Computed values

Crystal  Space group  Theory  Remark  Formation enthalpy [eV/atom]
hexagonal barium copper selenide Ba2CuSe3  No. 174  PBEsol  -  -0.98
tetragonal Ti-W-Co compound TiWCo6  No. 123  TPSS  doubtful: it includes the strain energy of another functional's geometry  -0.18
orthorhombic palladium platinum silicide Pd3Pt3Si2  No. 47  BLYP  -  -0.27
AgTe  P63mc  MACE-MPA-0 (machine-learned potential)  -  0.04
monoclinic FeH2InO4  No. 6  LDA  -  -1.52
tetragonal hafnium tungsten telluride HfWTe8  No. 89  MACE-MPA-0 (machine-learned potential)  -  -0.30
orthorhombic niobium molybdenum selenide NbMo3Se8  No. 25  vdW-DF2  doubtful: it includes the strain energy of another functional's geometry  -0.48
NaLiS2  P63/mmc  RPBE  doubtful: it includes the strain energy of another functional's geometry  -0.82
RbAg3O2  P-3m1  PBE  -  -0.38
Zn2Ge3Pb3O8  P4mm  rev-vdW-DF2  -  -1.17
rhombohedral CMoSiZr  No. 160  optB88-vdW  doubtful: it includes the strain energy of another functional's geometry  -0.41
Ga3P2As  I-4m2  PBEsol  -  -0.37
orthorhombic tantalum niobium silicide Ta2NbSi6  No. 21  PET-OMat-S (machine-learned potential)  -  -0.49
tetragonal cobalt nickel silicide CoNi4Si10  No. 139  LDA  doubtful: it includes the strain energy of another functional's geometry  -0.43
tetragonal Ge3MoSi3W2  No. 107  PBEsol  -  -0.28
orthorhombic palladium cobalt silicide Pd3Co3Si2  No. 47  SevenNet-l3i5 (machine-learned potential)  -  -0.31